Calculations on Li₂CaAg₂Sb₂ (R3̄m) with GGA-PBEsol yield a formation enthalpy of -0.6 eV atom⁻¹. Calculations on PuSi₂ (Cmmm) with MS1 (remark: doubtful: the average over energy may be far from the value at the Fermi level itself, and can even change the other way) yield a DOS near E_F (about ±0.4 eV) of 1.607 states/eV per atom. With GGA-PBEsol, we obtain for TaNbN2 (Imm2) (+1.6% biaxial strain in the (001) plane) a DOS near E_F (about ±0.2 eV) of 0.060 states/eV per atom, a strain-induced change in total energy of 12.52 meV per atom and an average in-plane normal stress (+ tensile, − compressive) of 11.83 GPa. With r²SCAN, we obtain for W2RuCo3 (R-3m) (remark: doubtful: the cells may be in different spin or electronic states, so their differences needn't come from the stated change) an optical reflectivity at a wavelength of 589 nm of 64.19 % and a refractive index at 589 nm of 3.305. With r2SCAN+rVV10, we obtain for Ag2TiWO6 (R3) (remark: doubtful: it includes the strain energy of another functional's geometry) a formation enthalpy of -2.0 eV atom⁻¹. With rev-vdW-DF2, we obtain for SrGe₂Br₆ (C2/m) a computed E_g^dir of 2.608 eV. Calculations on C18H15NO2 (P21) (at 1.5 GPa) with r2SCAN+D3(BJ) yield a CBM effective mass of 2.08 m₀. Calculations on HfN (F4̄3m) with r²SCAN yield an incompressibility of 204 GPa. In the lab, HfN (rock salt, Fm-3m) shows a bulk modulus of 306 GPa (from single-crystal elastic constants).